Computed values

With hybrid DFT (HSE06), we obtain for Ba₃HfZr₂As₆ [C2/m, No. 12] an average DOS within approximately ±0.4 eV of the Fermi level of 0.113 states/eV per atom.

Calculations on Mg4Sc6HfZr [I4/mmm] (-1% biaxial strain in the (001) plane) with hybrid DFT (HSE06) yield an average DOS within approximately ±0.4 eV of the Fermi level of 0.725 states/eV per atom, an E_strain of 1.014 meV/atom and a half-trace of the in-plane stress tensor (compression negative) of -0.603 GPa.